First-principles data

RPBE on r2SCAN geometries predicts that Li on Nb's site at the coherent twin boundary on (112) in Nb (Im-3m) (after sliding sideways from the ideal structure) (remark: not checked against measurements; the reference site may not be converged) has a segregation energy at the site closest to the fault plane (negative = bound) of -0.128 eV.

PBEsol on rescaled r2SCAN geometries (VASP) gives C solute atom at an P lattice site, coherent TB on (111), in BP (No. 216) (a rotation twin, charge -1) (remark: not checked against measurements; uncertain by about 0.005 eV from the potential step across the fault) a dopant segregation energy at the site closest to the fault plane, taken from the side of the polar fault with the lower dopant energy, negative values meaning segregation is favored of 0.070 eV and a minimum segregation energy over sites near the planar fault, for the side of the polar fault on which the defect has the lower energy, negative if bound to the fault of 0.007 eV.

BEEF-vdW on rescaled rev-vdW-DF2 geometries gives H substituting for one Al atom in the outermost atomic layer of Al-terminated NiAl(100) (H sits at the side of the vacancy, whose formation is included) (remark: the same calculation in rev-vdW-DF2 missed its lab check on pure metals; metastable, as the impurity lies lower away from the site) a segregation energy relative to the equivalent site 5.7 Å below the surface (negative if this site is favored) of -1.90 eV.

PBEsol on rescaled r2SCAN geometries (VASP) predicts that Mn solute atom at an Ga lattice site, coherent TB on (111), in GaP (No. 216) (a rotation twin, charge -1) (remark: not checked against measurements; uncertain by about 0.005 eV from the potential step across the fault) has a dopant segregation energy at the site closest to the fault plane, taken from the side of the polar fault with the lower dopant energy, negative values meaning segregation is favored of -0.013 eV.

r2SCAN+rVV10 on rescaled rev-vdW-DF2 geometries predicts that the Sc-terminated ScSi(010) slab with N substituted at one Sc site 2.6 Å below the surface (axes c < a < b, N relaxes off the site) (remark: the same calculation in rev-vdW-DF2 missed its lab check on pure metals; reference state: run without spin, though it may be magnetic; reference state: metastable, as the impurity lies lower away from the site) has a segregation energy relative to the equivalent site 4.8 Å below the surface (negative if this site is favored) of -0.32 eV.

RPBE on r2SCAN geometries gives C dopant at an N lattice site, cation-plane coherent TB on (111), in HfN (No. 225) (remark: not checked against measurements; the reference site may not be converged) a segregation energy at the site closest to the fault plane (negative = bound) of 0.130 eV and an E_seg at the most stable site near the fault, negative for binding of -0.025 eV.

PBEsol on r2SCAN geometries predicts that In_Zn at the ISF on the (111) plane in ZnS (No. 216) (charge +1) (remark: not checked against measurements) has a dopant segregation energy at the site closest to the fault plane, taken from the side of the polar fault with the lower dopant energy, negative values meaning segregation is favored of -0.013 eV.

BEEF-vdW on rescaled rev-vdW-DF2 geometries predicts that Nb in place of one Si atom 2.7 Å below the Si-terminated IrSi(011) surface (axes b < a < c) (remark: the same calculation in rev-vdW-DF2 missed its lab check on pure metals; a whole plane shifted sideways, so it may depend on the slab's size; reference state: a whole plane shifted sideways, so it may depend on the slab's size) has a segregation energy relative to the equivalent site 4.5 Å below the surface (negative if this site is favored) of -0.44 eV.

PBEsol on rescaled r2SCAN geometries (VASP) predicts that interstitial H at the triple Shockley stacking fault (5,3) on (0001) in SiC (P63mc) (4H polytype, Zhdanov numbers counted towards the Si face, charge +1) (remark: not checked against measurements; a relaxation didn't converge; uncertain by about 0.01 eV from the potential step across the fault) has a fault segregation energy, minimum-energy site near the middle of the polar fault, negative for attraction, relative to the guest's lower-energy side of 0.067 eV.

r2SCAN (VASP) gives N interstitial at the (111) coherent twin boundary in Au (No. 225) (remark: not checked against measurements) a segregation energy at the lowest-energy site in the fault (negative = bound) of -0.073 eV.

PBEsol on rescaled r2SCAN geometries (VASP) gives Li interstitial at the (111) coherent twin boundary in Si (No. 227) (charge +1) (remark: not checked against measurements) a segregation energy at the lowest-energy site in the fault (negative = bound) of -0.140 eV.

rev-vdW-DF2 gives As_Zr in ZrSi2(021) (Si-terminated, site depth 4.3 Å) (axes c < a < b) (remark: this method missed its lab check on pure metals; reference state: metastable, as a structure with a displaced host atom lies lower) a segregation energy relative to the equivalent site 4.6 Å below the surface (negative if this site is favored) of 0.21 eV.

r²SCAN gives Se substituting for Ta at the unstable stacking fault for 1/2[1-11] slip on (110) in Ta (No. 229) (remark: not checked against measurements) a segregation energy at the site closest to the fault plane (negative = bound) of -0.613 eV and a change in fault energy per 1% of sites, estimated for a dilute random solid solution of -16.0 mJ/m².

PBEsol on r2SCAN geometries gives Zr substituting for Ti at the unstable stacking fault for 1/3[-12-10] slip on (10-10) in Ti (No. 194) (remark: not checked against measurements) a segregation energy at the site closest to the fault plane (negative = bound) of -0.208 eV.

RPBE on r2SCAN geometries predicts that Ru on W's site at the top of the slip by 1/2[11-1] on (112) in W (Im-3m) (remark: not checked against measurements) has a segregation energy at the site closest to the fault plane (negative = bound) of -0.918 eV.

RPBE on rescaled r2SCAN geometries (VASP) predicts that Cu_Ag at the ISF on the (111) plane in Ag (No. 225) (remark: not checked against measurements) has a segregation energy at the site closest to the fault plane (negative = bound) of 0.005 eV and an E_seg at the most stable site near the fault, negative for binding of 0.000 eV.